DFT results

Pb2H7NS (Cc) by r²SCAN+rVV10 => average of the 2 shortest interatomic distances from the Pb site 1.951 Å